Simulation summary

* cubic trinickel silicide (space group Fm-3m): AM05+SOC density of states N(E) averaged over approximately EF ± 0.2 eV 0.662 states/eV per atom